Calculations on Ra$_2$TeSe$_2$ (space group I4/mmm) with HSE06 yield a calculated electronic band gap of 2.05 eV.

With r²SCAN, we obtain for LaRh$_2$Bi$_3$ (space group Pmc2$_1$) a calculated electronic band gap of 0.00 eV.